With HSE, we obtain for an Au interstitial ($\mathrm{Au_{i}}$) in hafnon (HfSiO$_4$) (most stable configuration on the diffusion path) (remark: a rival form or path lies close; not checked against measurements) a V$_{rel}$ (q = -1, E$_F$ = VBM) of 15.3 Å³ and a relaxation volume for q = -1, E$_F$ at the CBM of 11.3 Å³.
Calculations on a Si vacancy adjacent to a substitutional P impurity at the Si site ($\mathrm{V_{Si}}$–$\mathrm{P_{Si}}$) in 3C-SiC (F-43m) (lowest formation energy configuration for each q) with r²SCAN (remark: not checked against measurements) yield a V$_{rel}$ (q = -1, E$_F$ = VBM) of -0.1 Å³, a relaxation volume for q = -1, E$_F$ at the CBM of 0.3 Å³, a (dE_f/dε_∥)_min over orientations, (001) biaxial strain, tension positive, q = -1, E$_F$ = E$_{VBM}$ of -29 meV/%, a maximum dE_f/dε over defect orientations for biaxial tensile strain in the (001) plane, q = -1, E$_F$ at the VBM of 18 meV/%, a strain derivative of the defect formation energy for uniaxial stress along [110] (tensile strain positive), charge state -1, E$_F$ at the VBM, minimum over defect orientations of -49 meV/% and a strain coefficient of the formation energy (tension positive) for uniaxial loading along [110] with free lateral relaxation, most positive over orientations, charge -1, Fermi level at E$_V$ of 28 meV/%.
Calculations on a substitutional C impurity at the Si site adjacent to a substitutional Al impurity at the Si site ($\mathrm{C_{Si}}$–$\mathrm{Al_{Si}}$) in β-Si$_3$N$_4$ (P6$_3$/m) (lowest formation energy configuration for each q) with r²SCAN (remark: the pair may not be bound; not checked against measurements) yield a V$_{rel}$ (q = -2, E$_F$ = VBM) of 1.5 Å³ and a relaxation volume for q = -2, E$_F$ at the CBM of -3.1 Å³.
With r²SCAN, we obtain for a substitutional Ge impurity at the Zr site adjacent to a substitutional Cl impurity at the O site ($\mathrm{Ge_{Zr}}$–$\mathrm{Cl_{O}}$) in baddeleyite (ZrO$_2$) (lowest formation energy configuration for each q) (remark: not checked against measurements) a V$_{rel}$ (q = -1, E$_F$ = VBM) of 9.8 Å³, a relaxation volume for q = -1, E$_F$ at the CBM of 9.7 Å³, a biaxial strain coefficient of the formation energy ((001) plane, tensile strain positive) in charge state -1, Fermi energy at the valence-band maximum of -267 meV/% and a formation energy change per unit tensile strain under [100] uniaxial stress, q = -1, E$_F$ at the valence band maximum of -45 meV/%.
With HSEsol, we obtain for a substitutional In impurity at the Sn site adjacent to a substitutional F impurity at the O site ($\mathrm{In_{Sn}}$–$\mathrm{F_{O}}$) in rutile SnO$_2$ (P4$_2$/mnm) (lowest formation energy configuration for each q) (remark: not checked against measurements) a defect relaxation volume for q = 0 of 4.3 Å³, a strain derivative of the formation energy in charge state 0 under tensile biaxial strain in the (001) plane of -62 meV/% and a formation energy change per unit tensile strain under [100] uniaxial stress, defect charge 0 of -12 meV/%.
With r²SCAN, we obtain for S bound to the Ta vacancy in N1 Ta2 (P-31m) (5 Ta and 1 N around the S atom, N of the host moved out of lattice position) (remark: rough, from a coarse k-mesh) a defect relaxation volume of 5.3 Å³.
Calculations on La on Hf's site next to interstitial Li in monoclinic HfO2 (P21/c) (in its lowest form at each charge) with r²SCAN (remark: not checked against measurements) yield a V$_{rel}$ (q = +1, E$_F$ = VBM) of 19.5 Å³ and a relaxation volume for q = +1, E$_F$ at the CBM of 20.3 Å³.
With r²SCAN, we obtain for vanadium (V, which isn't a vacancy) on Al's site in wurtzite AlN (P63mc) (in its lowest form at each charge) (remark: not checked against measurements) a V$_{rel}$ (q = +2, E$_F$ = VBM) of 1.6 Å³, a relaxation volume for q = +2, E$_F$ at the CBM of 15.1 Å³, a biaxial strain coefficient of the formation energy ((001) plane, tensile strain positive) in charge state +2, Fermi energy at the valence-band maximum of 143 meV/% and a formation energy change per unit tensile strain under [100] uniaxial stress, q = +2, E$_F$ at the valence band maximum of 51 meV/%.
With r²SCAN, we obtain for $\mathrm{F_{i}}$ migration in Si3 Ti5 (P6$_3$/mcm) (at the highest-energy saddle point for 3D diffusion, F coordinated by 2 Si and 3 Ti) (remark: rough, from a coarse k-mesh) a defect relaxation volume of 9.8 Å³.
With r²SCAN, we obtain for a F interstitial ($\mathrm{F_{i}}$) in N3 Nb4 (I4/mmm) (lowest-energy site, F kicks out N and occupies its site, F coordinated by 6 Nb and 6 N, host N displaced off-lattice) (remark: rough, from a coarse k-mesh) a defect relaxation volume of 8.6 Å³.
Calculations on a Cl interstitial ($\mathrm{Cl_{i}}$) in C1 Nb1 (Fm-3m) (lowest-energy site, Cl kicks out C and occupies its site, Cl coordinated by 6 Nb and 6 C, host C displaced off-lattice) with r²SCAN (remark: rough, from a coarse k-mesh) yield a defect relaxation volume of 20.7 Å³.
Calculations on interstitial Ti in α-quartz GeO2 (P3121) (in the lowest form on its migration path) with r²SCAN (remark: a rival form or path lies close; not checked against measurements) yield a V$_{rel}$ (q = +4, E$_F$ = VBM) of -23.1 Å³ and a relaxation volume for q = +4, E$_F$ at the CBM of 3.6 Å³.
With r²SCAN, we obtain for a P vacancy adjacent to a substitutional N impurity at the P site ($\mathrm{V_{P}}$–$\mathrm{N_{P}}$) in zinc-blende InP (F-43m) (lowest formation energy configuration for each q) a V$_{rel}$ (q = +1, E$_F$ = VBM) of -32.4 Å³, a relaxation volume for q = +1, E$_F$ at the CBM of -18.7 Å³, a (dE_f/dε_∥)_min over orientations, (001) biaxial strain, tension positive, q = +1, E$_F$ = E$_{VBM}$ of 75 meV/%, a maximum dE_f/dε over defect orientations for biaxial tensile strain in the (001) plane, q = +1, E$_F$ at the VBM of 172 meV/%, a strain derivative of the defect formation energy for uniaxial stress along [110] (tensile strain positive), charge state +1, E$_F$ at the VBM, minimum over defect orientations of 14 meV/% and a strain coefficient of the formation energy (tension positive) for uniaxial loading along [110] with free lateral relaxation, most positive over orientations, charge +1, Fermi level at E$_V$ of 123 meV/%.
Calculations on a substitutional Zn impurity at the Al site adjacent to a substitutional Si impurity at the Al site ($\mathrm{Zn_{Al}}$–$\mathrm{Si_{Al}}$) in α-Al$_2$O$_3$ (R-3c) (lowest formation energy configuration for each q) with r²SCAN (remark: the pair may not be bound; not checked against measurements) yield a V$_{rel}$ (q = -2, E$_F$ = VBM) of 14.9 Å³, a relaxation volume for q = -2, E$_F$ at the CBM of -1.0 Å³, a biaxial strain coefficient of the formation energy ((001) plane, tensile strain positive) in charge state -2, Fermi energy at the valence-band maximum of -605 meV/%, a strain derivative of the defect formation energy for uniaxial stress along [100] (tensile strain positive), charge state -2, E$_F$ at the VBM, minimum over defect orientations of -237 meV/% and a strain coefficient of the formation energy (tension positive) for uniaxial loading along [100] with free lateral relaxation, most positive over orientations, charge -2, Fermi level at E$_V$ of -197 meV/%.
Calculations on a Ca vacancy adjacent to a substitutional Al impurity at the Ca site ($\mathrm{V_{Ca}}$–$\mathrm{Al_{Ca}}$) in Ca1 F2 (Fm-3m) (most stable configuration on the diffusion path) with r²SCAN (remark: a rival form or path lies close; not checked against measurements) yield a V$_{rel}$ (q = -1, E$_F$ = VBM) of 8.5 Å³ and a relaxation volume for q = -1, E$_F$ at the CBM of -2.3 Å³.
With r²SCAN, we obtain for $\mathrm{F_{i}}$ migration in C1 W2 (P-31m) (at the highest-energy saddle point for 3D diffusion, F coordinated by 4 W and 3 C) (remark: rough, from a coarse k-mesh) a defect relaxation volume of 12.1 Å³.
Calculations on O on N's site next to Zn on Ga's site in wurtzite GaN (P63mc) (in its lowest form at each charge) with DD-r²SCAN (remark: not checked against measurements) yield a defect relaxation volume for q = 0 of 1.5 Å³, a strain derivative of the formation energy in charge state 0 under tensile biaxial strain in the (001) plane of -35 meV/%, a minimum ∂E$_{form}$/∂ε over orientations, uniaxial tension along [100] with lateral relaxation, charge state 0 of -13 meV/% and a maximum ∂E$_{form}$/∂ε over orientations, uniaxial tension along [100] with lateral relaxation, charge state 0 of -9 meV/%.
Calculations on a single vacancy adjacent to a substitutional Be impurity ($\mathrm{V_{C}}$–$\mathrm{Be_{C}}$) in C (Fd-3m) (lowest formation energy configuration for each q) with DD-r²SCAN yield a defect relaxation volume for q = 0 of 0.5 Å³, a strain derivative of the formation energy in charge state 0 under tensile biaxial strain in the (001) plane of -24 meV/%, a minimum ∂E$_{form}$/∂ε over orientations, uniaxial tension along [110] with lateral relaxation, charge state 0 of -95 meV/% and a maximum ∂E$_{form}$/∂ε over orientations, uniaxial tension along [110] with lateral relaxation, charge state 0 of 71 meV/%.
Calculations on a N interstitial ($\mathrm{N_{i}}$) in anatase TiO$_2$ (I4$_1$/amd) (most stable configuration on the diffusion path) with GGA-PBEsol (remark: not checked against measurements) yield a V$_{rel}$ (q = -1, E$_F$ = VBM) of 3.0 Å³ and a relaxation volume for q = -1, E$_F$ at the CBM of 4.2 Å³.
With r²SCAN, we obtain for a substitutional Bi impurity at the B site ($\mathrm{Bi_{B}}$) in cubic BAs (F-43m) (lowest formation energy configuration for each q) (remark: not checked against measurements) a V$_{rel}$ (q = +2, E$_F$ = VBM) of 29.6 Å³, a relaxation volume for q = +2, E$_F$ at the CBM of 27.4 Å³, a biaxial strain coefficient of the formation energy ((001) plane, tensile strain positive) in charge state +2, Fermi energy at the valence-band maximum of -400 meV/% and a formation energy change per unit tensile strain under [110] uniaxial stress, q = +2, E$_F$ at the valence band maximum of -197 meV/%.
Calculations on a substitutional Sn impurity at the Si site adjacent to a substitutional Mg impurity at the Si site ($\mathrm{Sn_{Si}}$–$\mathrm{Mg_{Si}}$) in alpha-quartz SiO$_2$ (P3$_2$21) (lowest formation energy configuration for each q) with HSE (remark: not checked against measurements) yield a V$_{rel}$ (q = -1, E$_F$ = VBM) of 17.0 Å³ and a relaxation volume for q = -1, E$_F$ at the CBM of 0.1 Å³.
With r²SCAN, we obtain for Cl migration by the interstitial mechanism in Ta2AlC (P63/mmc) (at the highest saddle for diffusion within the (001) plane, Cl next to 3 Al and 3 Ta and 1 C, host Al displaced off the lattice sites) (remark: rough, from a coarse k-mesh) a defect relaxation volume of 14.3 Å³.
Calculations on Sn on Ge's site next to a vacancy of Si in zinc-blende SiGe (F-43m) (an ordered alloy, in its lowest form at each charge) with HSE (remark: not checked against measurements) yield a V$_{rel}$ (q = -1, E$_F$ = VBM) of -11.7 Å³, a relaxation volume for q = -1, E$_F$ at the CBM of -8.9 Å³, a (dE_f/dε_∥)_min over orientations, (001) biaxial strain, tension positive, q = -1, E$_F$ = E$_{VBM}$ of 39 meV/%, a maximum dE_f/dε over defect orientations for biaxial tensile strain in the (001) plane, q = -1, E$_F$ at the VBM of 101 meV/%, a strain derivative of the defect formation energy for uniaxial stress along [110] (tensile strain positive), charge state -1, E$_F$ at the VBM, minimum over defect orientations of -56 meV/% and a strain coefficient of the formation energy (tension positive) for uniaxial loading along [110] with free lateral relaxation, most positive over orientations, charge -1, Fermi level at E$_V$ of 109 meV/%.
With GGA-PBEsol, we obtain for a Zr vacancy adjacent to a substitutional Cu impurity at the Zr site ($\mathrm{V_{Zr}}$–$\mathrm{Cu_{Zr}}$) in rock-salt ZrN (most stable configuration on the diffusion path) (remark: not checked against measurements) a defect relaxation volume of -1.0 Å³.